[HSE06+D3] LiOH·H2O (space group C2/m): theoretical minimum direct band gap = 7.01 eV, mass density = 1.59 g/cm³, energy relative to competing phases = -8 meV per atom; vs experiment: density = 1.51 g/cm³ (293 K)